## fluorinated bixbyite In2O3(111), with 3.4 F per nm², reaction In(C2H5)3* → In vacancy + In(C2H5)3(g) at a top In atom (originally bonded to 3 O and 3 F), 1.78 nm² cell
RPBE//r2SCAN+rVV10 results
remark: not checked against measurements; a state may be metastable
energy to desorb the etch product: -0.46 eV

## aqueous cleavage of the Si-N bond of Si(OH)-NH at a corner of the cage Si4(NH)6, whose other corners bear H (a cluster model of silicon nitride) by acid hydrolysis with H3O⁺, microsolvated by 3 extra waters, 1 mol/L etchant, associative route
B3LYP-D4/C-PCM results
remark: this method missed its lab check; ωB97M-V's Si-N barriers are far below those from measured etch rates
ΔG at 25 °C from the lower to the upper of the two points defining the ωB97M-V barrier: 26.4 kJ mol⁻¹

## t-zirconia, palladium interstitial
r²SCAN results
remark: this charge state isn't settled
Q_Bader(Pd), q = +2: 0.81 e

## Ag1 In1 Li2 (space group F-43m, cubic), monocrystalline with (001) top facet, current flow in the plane of that facet and normal to [110], zero surface specularity
r2SCAN + a Boltzmann size-effect model results
remark: not checked against measurements; its bulk resistivity comes from a calculation that missed its lab check
line resistivity at 295 K (5 nm CD, aspect ratio 1): 27.9 uOhm cm
line resistivity at 295 K (10 nm CD, aspect ratio 1): 17.6 uOhm cm
line resistivity at 295 K (20 nm CD, aspect ratio 1): 12.5 uOhm cm